Computed values

formula & symmetry & system & method & remark & result \\
\hline
tetragonal In & I4/mmm & - & HSE & - & electronic density of states near the Fermi level (within about 0.4 eV) 0.435 states/eV per atom \\
tetragonal W-Ru-Ga compound WRu$_2$Ga & P4/mmm & substitutional Al on the Ga site (Al$_{Ga}$), 1/8 substitution & r²SCAN & - & electronic density of states near the Fermi level (within about 0.4 eV) 0.569 states/eV per atom \\
tetragonal nickel boride (Ni$_2$B) & I4/mcm & - & r²SCAN & - & electronic density of states near the Fermi level (within about 0.4 eV) 0.611 states/eV per atom \\
rock salt HfN & Fm$\bar{3}$m & substitutional Au on the Hf site (Au$_{Hf}$), 1/27 substitution & BLYP & - & electronic density of states near the Fermi level (within about 0.4 eV) 0.275 states/eV per atom \\
rock salt ZrC & Fm$\bar{3}$m & substitutional S on the C site (S$_{C}$), 1/16 substitution & DFT-LDA & - & electronic density of states near the Fermi level (within about 0.4 eV) 0.206 states/eV per atom \\
Ba2VS4 & I4/mmm & Fe substituting for V, 1 in 5 & r²SCAN & - & electronic density of states near the Fermi level (within about 0.4 eV) 0.348 states/eV per atom; spin polarisation of the electronic states near the Fermi level 61.12 %; total spin magnetic moment of the cell 7.879 μ_B; highest spin moment of any atom 3.737 μ_B \\
tetragonal Nb-Pt compound NbPt$_3$ & I4/mmm & neutral B interstitial defect (B$_{i}$), cell size N$_{atoms}$ = 36 & HSEsol & - & electronic density of states near the Fermi level (within about 0.4 eV) 0.395 states/eV per atom \\
cubic V & Pm$\bar{3}$n & - & optPBE-vdW & - & electronic density of states near the Fermi level (within about 0.4 eV) 1.473 states/eV per atom \\
rhombohedral Sc-Rh-Ni compound Sc$_4$RhNi$_2$ & R$\bar{3}$m & neutral interstitial Ni (Ni$_{i}$), cell size N$_{atoms}$ = 28 & r²SCAN & - & electronic density of states near the Fermi level (within about 0.4 eV) 0.583 states/eV per atom \\
alpha-Sn & - & substitutional Lu atom (Lu$_{Sn}$), Lu doping level: 12.5% & r²SCAN & - & electronic density of states near the Fermi level (within about 0.4 eV) 0.659 states/eV per atom \\
4Ha-NbSe$_2$ & - & - & r2SCAN+D3(BJ) & - & electronic density of states near the Fermi level (within about 0.4 eV) 0.710 states/eV per atom \\
orthorhombic TaW$_3$S$_4$Se$_4$ & Imm2 & - & HSE06+D3(BJ) & - & electronic density of states near the Fermi level (within about 0.4 eV) 0.216 states/eV per atom \\
rock-salt ZrN & Fm-3m & - & r²SCAN & - & electronic density of states near the Fermi level (within about 0.4 eV) 0.322 states/eV per atom \\
tetragonal yttrium lutetium aluminum nitride (Y$_2$LuAlN) & P4/mmm & - & GGA-PBEsol & - & electronic density of states near the Fermi level (within about 0.4 eV) 0.390 states/eV per atom; enthalpy of mixing ΔH$_{mix}$ from the Pm$\bar{3}$m end members Y$_3$AlN and Lu$_3$AlN 4.821 meV/atom \\
cubic platinum silicide (PtSi$_2$) & Fm$\bar{3}$m & - & HSE & - & electronic density of states near the Fermi level (within about 0.4 eV) 0.233 states/eV per atom \\
orthorhombic strontium copper oxide (Sr$_2$CuO$_3$) & Immm & substitutional P on the Cu site (P$_{Cu}$), 1/5 substitution & GGA-PBEsol & - & electronic density of states near the Fermi level (within about 0.4 eV) 0.119 states/eV per atom \\
trigonal tantalum molybdenum carbide (Ta$_3$MoC$_2$) & P3m1 & substitutional B on the C site (B$_{C}$) (next to 3 Mo and 3 Ta), 1/8 substitution & rev-vdW-DF2 & - & electronic density of states near the Fermi level (within about 0.4 eV) 0.338 states/eV per atom \\
tetragonal V-Ir-Rh compound VIr$_6$Rh & P4/mmm & substitutional Fe on the Ir site (Fe$_{Ir}$) (next to 8 Ir and 4 Rh), 1/24 substitution & HISS & - & electronic density of states near the Fermi level (within about 0.4 eV) 0.535 states/eV per atom; spin polarisation of the electronic states near the Fermi level 2.92 %; total spin magnetic moment of the cell 4.859 μ_B; highest spin moment of any atom 3.788 μ_B \\
orthorhombic La-Ir-Al compound LaIrAl & Pnma & neutral Ir monovacancy (V$_{Ir}$), cell size N$_{atoms}$ = 24 & vdW-DF-cx & - & electronic density of states near the Fermi level (within about 0.4 eV) 0.626 states/eV per atom \\
monoclinic tantalum tungsten molybdenum silicide (Ta$_2$WMo$_2$Si$_3$) & C2/c & substitutional Ti on the Ta site (Ti$_{Ta}$), 1/8 substitution & GGA-PBEsol & - & electronic density of states near the Fermi level (within about 0.4 eV) 0.506 states/eV per atom \\
orthorhombic Fe-Al-Ga compound Fe$_9$AlGa$_2$ & Immm & - & GGA-PBEsol & - & electronic density of states near the Fermi level (within about 0.4 eV) 1.003 states/eV per atom; spin polarisation of the electronic states near the Fermi level -22.84 %; Hill-averaged shear modulus G$_H$ 78.83 GPa; VRH-averaged elastic modulus E 209.0 GPa; frequency of the highest optical mode at Γ in the computed cell 374.6 1/cm; highest spin moment of any atom 2.398 μ_B \\
Rh4Cu5 & I4/mmm & Al substituting for Cu (next to 4 Cu and 8 Rh), 1 in 15 & r²SCAN & - & electronic density of states near the Fermi level (within about 0.4 eV) 1.017 states/eV per atom \\
triclinic vanadium sulfide (V$_3$S$_5$) & P1 & neutral S monovacancy (v$_{S}$) (site 2 of 10), cell size N$_{atoms}$ = 32 & r²SCAN & doubtful: the average over energy may be far from the value at the Fermi level itself, and can even change the other way & electronic density of states near the Fermi level (within about 0.4 eV) 0.367 states/eV per atom; spin polarisation of the electronic states near the Fermi level 43.59 % \\
orthorhombic scandium zirconium phosphide (ScZr$_2$P) & Cmcm & substitutional Sb on the P site (Sb$_{P}$), 1/6 substitution & GGA-PBEsol & - & electronic density of states near the Fermi level (within about 0.4 eV) 0.896 states/eV per atom \\
ε-Ti$_2$N & - & substitutional Nb on the Ti site (Nb$_{Ti}$), 1/16 substitution & r²SCAN & - & electronic density of states near the Fermi level (within about 0.4 eV) 0.463 states/eV per atom \\
orthorhombic Co-Pd-Ni compound Co$_7$Pd$_3$Ni$_2$ & Amm2 & substitutional Cd on the Pd site (Cd$_{Pd}$) (next to 6 Co, 2 Ni and 4 Pd), 1/9 substitution & GGA-PBEsol & - & electronic density of states near the Fermi level (within about 0.4 eV) 1.008 states/eV per atom; spin polarisation of the electronic states near the Fermi level -64.59 %; total spin magnetic moment of the cell 42.14 μ_B; highest spin moment of any atom 1.785 μ_B \\
TiMoSe3Te & P3m1 & S substituting for Se (site 2 of 3), 1 in 12 & optB88-vdW & - & electronic density of states near the Fermi level (within about 0.4 eV) 0.383 states/eV per atom \\
Sr2Cu2ScAlN2 & Imma & - & r2SCAN+D3(BJ)-ATM+SOC & - & electronic density of states near the Fermi level (within about 0.4 eV) 0.243 states/eV per atom \\
trigonal TaSn$_3$S$_2$Se$_6$ & P3m1 & neutral antisite Se on the Sn sublattice (Se$_{Sn}$) (site 3 of 3), cell size N$_{atoms}$ = 48 & r²SCAN & - & electronic density of states near the Fermi level (within about 0.4 eV) 0.201 states/eV per atom \\
trigonal Nb-Mo-Co compound Nb$_3$MoCo$_8$ & P3m1 & neutral Nb monovacancy (V$_{Nb}$) (next to 12 Co, 1 Mo and 3 Nb), cell size N$_{atoms}$ = 36 & r²SCAN & - & electronic density of states near the Fermi level (within about 0.4 eV) 1.063 states/eV per atom; spin polarisation of the electronic states near the Fermi level -29.00 %; total spin magnetic moment of the cell 43.03 μ_B; highest spin moment of any atom 1.834 μ_B \\
orthorhombic Pt-In compound Pt$_5$In$_2$ & Cccm & - & GGA-PBEsol & - & electronic density of states near the Fermi level (within about 0.4 eV) 0.515 states/eV per atom \\
orthorhombic scandium iron cobalt antimonide (ScFeCo$_2$Sb$_2$) & Pmn2$_1$ & substitutional Pt on the Fe site (Pt$_{Fe}$), 1/4 substitution & r2SCAN+rVV10 & - & electronic density of states near the Fermi level (within about 0.4 eV) 0.503 states/eV per atom; spin polarisation of the electronic states near the Fermi level 22.26 %; total spin magnetic moment of the cell 10.61 μ_B; highest spin moment of any atom 3.171 μ_B \\